Computed values

[r²SCAN+rVV10] O dangling bond (back-bonded to two Hf atoms) with added H near the amorphous HfO2/monolayer WSe2 interface, 1.5 Å into the amorphous HfO2 from interface 1 (remark: one site in one model; a lower structure may be missing; not checked against measurements): binding energy (positive if bound) relative to interstitial H 5.3 Å into the amorphous HfO2 (Fermi level at the VBM of monolayer WSe2) = 0.95 eV, binding energy (positive if bound) relative to interstitial H 5.3 Å into the amorphous HfO2 (Fermi level at mid-gap of monolayer WSe2) = 0.95 eV, binding energy (positive if bound) relative to interstitial H 5.3 Å into the amorphous HfO2 (Fermi level at the CBM of monolayer WSe2) = 0.67 eV